Simulation summary

Formula	Symmetry	Case	Theory	Result
monoclinic GaCsSe2	No. 5	neutral Cs vacancy, periodic cell with 32 atoms	DFT-r2SCAN	average outward breathing displacement of the defect's nearest neighbours 0.023 Å; maximum atomic displacement in the host lattice 0.681 Å
monoclinic Ge4Si11C	No. 8	neutral H at an interstitial site, periodic cell with 32 atoms	HISS	density of electronic states g(E) within roughly 0.4 eV on either side of the Fermi level 0.064 states/eV per atom